DFT results

AlLiSi2O6 (space group #21), F dopant on an O site (F_{O}) (3-fold site), 1 in every 18 substituted
functional: DFT-PBEsol
substitution energy: 3.23 eV

HfNb2Si2C5 (space group Cm), Ta substituting for Nb (site 2 of 2), 1 in 6
functional: DFT-HSE06
density of states within about 0.4 eV of the Fermi level: 0.237 states/eV per atom

Ca2LaYAg2Te6 (space group C2/m)
functional: LAK
remark: doubtful: it includes the strain energy of another functional's geometry
formation energy: -1.24 eV/atom

Sn3Ge4(001) (space group #12), 12.8 Å layer with hydrogen surface passivation
functional: DFT-PBEsol
surface energy relative to the bulk and H2 molecules: 0.465 J/m²